Crystal	System	Method	Remark	E_onset (O K-edge, σ = 0.25 Mb) [eV]	O K-edge absorption centroid position in the 528–548 eV window [eV]	O K-edge absorption peak energy (single peak) [eV]
amorphous InGaZnO4	O atom (neighbours Ga at 1.81 Å (which has 4 O), Ga at 1.82 Å (4 O), Zn at 1.96 Å (4 O)), defect-free, quenched sample 3, 1 eV broadening, energy scale calibrated to ZnO's measured peak	r2SCAN with a full core hole	such values missed their lab check; a learned potential made the glass	532.78	538.95	536.2